{"formula": "Zn3Ag3Mg", "case": "slab cut parallel to the (0001) plane, about 9 Å thick, orientation given in the ordered crystal's axes, with gold in place of the outermost silver", "xc": "PBEsol", "vacuum work function [eV]": 4.60}
{"formula": "Ag2CoSc3 (010)", "sg": "#65", "case": "13.7 Å thick film", "xc": "HSE12s", "vacuum work function [eV]": 3.36}